Computed values

GGA-PBE run on Si4Ge3Sn [P3m1], neutral Si vacancy (next to 4 Si), 32-atom cell finished: density of states within about 0.4 eV of the Fermi energy = 0.152 states/eV per atom